Calculated properties

TiMo, (001) film, about 10 Å thick ({211} on the underlying cubic axes); PW91; density of states N(E) averaged over approximately E<sub>F</sub> ± 0.2 eV 1.346 states/eV per atom
fcc Ag, (001) face, 12.0 Å thick film; DFT (r2SCAN); density of states N(E) averaged over approximately E<sub>F</sub> ± 0.2 eV 0.240 states/eV per atom
FePt<sub>2</sub>Ni [#47]; DFT (PBEsol); density of states N(E) averaged over approximately E<sub>F</sub> ± 0.2 eV 1.085 states/eV per atom; ⟨v<sub>F</sub>⟩ 3.116 10⁵ m/s; spin polarization P close to the Fermi level -28.08 %; G<sub>Hill</sub> 104.6 GPa; Young's modulus (Voigt–Reuss–Hill average) 274.0 GPa; largest single-site spin moment (m<sub>max</sub>) 2.934 Bohr magnetons
Hg2PBr [R3m]; PBE+D4; density of states N(E) averaged over approximately E<sub>F</sub> ± 0.2 eV 0.111 states/eV per atom
FeB-type HfSi [#62]; DFT (PBEsol); density of states N(E) averaged over approximately E<sub>F</sub> ± 0.2 eV 0.222 states/eV per atom
TiNbO4 [I-4m2]; DFT (PBEsol); density of states N(E) averaged over approximately E<sub>F</sub> ± 0.2 eV 0.586 states/eV per atom; spin polarization P close to the Fermi level 53.90 %; largest single-site spin moment (m<sub>max</sub>) 0.384 Bohr magnetons
2H-NbS2 [P63/mmc], sheet, 1 layer; PBE+SOC; density of states N(E) averaged over approximately E<sub>F</sub> ± 0.2 eV 0.857 states/eV per atom
NbWSi4 [C2/m], (100) surface, 4.0 Å film; DFT (PBEsol); density of states N(E) averaged over approximately E<sub>F</sub> ± 0.2 eV 0.860 states/eV per atom
Fe<sub>3</sub>NiB<sub>2</sub> [#42]; DFT (PBEsol) (remark: doubtful); density of states N(E) averaged over approximately E<sub>F</sub> ± 0.2 eV 0.669 states/eV per atom
ZrN, thin (10-10)-oriented layer, approx. thickness 11 Å, As instead of the outermost N; DFT (r2SCAN) (remark: doubtful); density of states N(E) averaged over approximately E<sub>F</sub> ± 0.2 eV 0.337 states/eV per atom
TiMoC [#119], (100) face, 4.2 Å thick film; DFT (PBEsol); density of states N(E) averaged over approximately E<sub>F</sub> ± 0.2 eV 0.718 states/eV per atom
HfNbCN [P-6m2], (11-20) surface, 7.4 Å film; DFT (PBEsol); density of states N(E) averaged over approximately E<sub>F</sub> ± 0.2 eV 0.303 states/eV per atom
Fe<sub>4</sub>Ni [#87], (110) face, 13.3 Å thick film; DFT (PBEsol); density of states N(E) averaged over approximately E<sub>F</sub> ± 0.2 eV 1.138 states/eV per atom; spin polarization P close to the Fermi level -53.15 %; largest single-site spin moment (m<sub>max</sub>) 2.909 Bohr magnetons
NiHI [P63/mmc], (11-20) surface, 11.1 Å film; vdW-DF; density of states N(E) averaged over approximately E<sub>F</sub> ± 0.2 eV 0.729 states/eV per atom
FeCl<sub>2</sub> [#166], ultrathin sheet, 1 monolayer; DFT (LDA); density of states N(E) averaged over approximately E<sub>F</sub> ± 0.2 eV 0.821 states/eV per atom; spin polarization P close to the Fermi level -100 %; largest single-site spin moment (m<sub>max</sub>) 3.389 Bohr magnetons
InGaNAs [#160]; PBE+D3(BJ); density of states N(E) averaged over approximately E<sub>F</sub> ± 0.2 eV 0.298 states/eV per atom
Zr<sub>2</sub>Si [#140], (101) face, 6.2 Å thick film; DFT (LDA); density of states N(E) averaged over approximately E<sub>F</sub> ± 0.2 eV 1.070 states/eV per atom
Ge<sub>2</sub>PbC<sub>3</sub> [#156], ultrathin sheet, 1 monolayer; DFT (LDA); density of states N(E) averaged over approximately E<sub>F</sub> ± 0.2 eV 0.174 states/eV per atom
CoSi<sub>2</sub>, thin (110)-oriented layer, thickness ≈ 11 Å; RPBE; density of states N(E) averaged over approximately E<sub>F</sub> ± 0.2 eV 0.451 states/eV per atom
L12 Ni<sub>3</sub>Mn [#221]; revPBE; density of states N(E) averaged over approximately E<sub>F</sub> ± 0.2 eV 1.035 states/eV per atom; spin polarization P close to the Fermi level 10.46 %; largest single-site spin moment (m<sub>max</sub>) 3.021 Bohr magnetons; vs lab value: ordered moment = 3.15 μB (for Mn, atomically ordered alloy, approximate value)
TiGeSi [#15], (010) face, 8.4 Å thick film; DFT (PBE); density of states N(E) averaged over approximately E<sub>F</sub> ± 0.2 eV 0.574 states/eV per atom
PdNi [R-3m], (10-10) surface, 4.6 Å film; DFT (PBEsol); density of states N(E) averaged over approximately E<sub>F</sub> ± 0.2 eV 1.675 states/eV per atom; spin polarization P close to the Fermi level -76.25 %; largest single-site spin moment (m<sub>max</sub>) 0.965 Bohr magnetons
LiSc [#129]; DFT (PBEsol); density of states N(E) averaged over approximately E<sub>F</sub> ± 0.2 eV 1.241 states/eV per atom
WMoSi<sub>4</sub> [#11], (010) face, 9.0 Å thick film; DFT (PBE); density of states N(E) averaged over approximately E<sub>F</sub> ± 0.2 eV 0.447 states/eV per atom
hcp Cu [#194], (10-10) face, 10.9 Å thick film; WC; density of states N(E) averaged over approximately E<sub>F</sub> ± 0.2 eV 0.362 states/eV per atom
ZrTiSi2 [Pmc21]; DFT (PBE); density of states N(E) averaged over approximately E<sub>F</sub> ± 0.2 eV 0.312 states/eV per atom
Sc<sub>2</sub>In [#194], (10-10) face, 4.3 Å thick film; DFT (PBEsol); density of states N(E) averaged over approximately E<sub>F</sub> ± 0.2 eV 1.488 states/eV per atom
PtCu<sub>5</sub> [#12]; DFT (PBEsol); density of states N(E) averaged over approximately E<sub>F</sub> ± 0.2 eV 0.324 states/eV per atom
Ta<sub>2</sub>Mo<sub>2</sub>AsP<sub>3</sub> [#8], (010) face, 5.0 Å thick film; DFT (PBEsol); density of states N(E) averaged over approximately E<sub>F</sub> ± 0.2 eV 0.838 states/eV per atom
NbWS<sub>2</sub>Se<sub>2</sub> [#8], ultrathin sheet, 2-layer slab; DFT (r2SCAN); density of states N(E) averaged over approximately E<sub>F</sub> ± 0.2 eV 0.477 states/eV per atom
MnNiP [#62], (010) face, 5.2 Å thick film; DFT (LDA); density of states N(E) averaged over approximately E<sub>F</sub> ± 0.2 eV 0.637 states/eV per atom; spin polarization P close to the Fermi level -10.22 %; largest single-site spin moment (m<sub>max</sub>) 3.696 Bohr magnetons
MnP-type PdSi [Pnma], (001) surface, 12.4 Å film; DFT (PBE); density of states N(E) averaged over approximately E<sub>F</sub> ± 0.2 eV 0.476 states/eV per atom